wurtzite GaN (P63mc), Cd on Ga's site next to Zn on Ga's site, charge -1, spin 1/2, about C1 symmetry, nucleus: Ga with 4 N at 1.91 to 1.95 Å, 1.91 Å from the atom with the most spin by r²SCAN on HSE06 geometries => ⁶⁹Ga nuclear quadrupole coupling eQV_zz/h -8.27 MHz, site spin magnetisation (Voronoi-cell integration) -0.005 electrons
beta-Ga2O3 (C2/m), Zn on Ga's site next to Zn on Ga's site, charge -1, spin 1/2, on the Ga site with 4 O at a mean 1.84 Å and the Ga site with 4 O at a mean 1.84 Å, about Cs symmetry, nucleus: Ga with 6 O at 1.95 to 2.02 Å, 3.46 Å from the atom with the most spin by DFT-HSE06 => ⁶⁹Ga nuclear quadrupole coupling eQV_zz/h -12.1 MHz, η 0.52, site spin magnetisation (Voronoi-cell integration) -0.001 electrons, p-orbital spin population in the atom's PAW sphere -0.001 electrons
MgO, Ga–Ga complex (Ga_Mg–Ga_Mg), charge +1, spin 1/2, about C2v symmetry, nucleus: Ga with 6 O at 2.03 to 2.04 Å, part of the defect, 3.07 Å from the atom with the most spin by DD-PBE0 on HSE06 geometries (remark: this charge is never the stable one) => ⁶⁹Ga nuclear quadrupole coupling eQV_zz/h 2.61 MHz, site spin magnetisation (Voronoi-cell integration) 0.004 electrons
InGaZnO4 (P2/m), Mn on Ga's site, Ga and Zn ordered in rows, charge -1, spin 5/2, about Cs symmetry, nucleus: Ga with 5 O at 1.84 to 2.22 Å, 3.33 Å from the atom with the most spin, mean of 2 alike by DFT-HSE06 (remark: the sign means little, as η is near 1) => ⁶⁹Ga nuclear quadrupole coupling eQV_zz/h 17.5 MHz, η 0.96